DFT results

When HfIrCu4 [F-43m] is calculated with SOGGA11, the electronic DOS in a window of about ±0.2 eV centered on the Fermi energy is 0.790 states/eV per atom.